{"compound": "bare β-Si3N4(0001)", "system": "surface N atom (bonded to Si, and to S of the adsorbate; 1.1 Å above the adsorbate-free surface's top heavy atom; one of 2 alike) beside reacted SF6 (split into F2S (on N) and 4 × F (on Si)), coverage 0.67 per nm²", "method": "r2SCAN ΔSCF on r2SCAN+rVV10 geometries", "remark": "its lab check passed, but had no case like this; the surface is metastable, as it has a lower form; other products may be lower", "N 1s binding energy (referenced to the vacuum level of the adsorbate-free surface, calibrated to one measured line) [eV]": 403.96, "ΔE_B(N 1s) relative to the substrate line [eV]": 1.32, "initial-state contribution to the N 1s core-level shift relative to the substrate peak [eV]": 0.77, "final-state term of ΔE_B(N 1s) relative to the substrate peak [eV]": 0.55}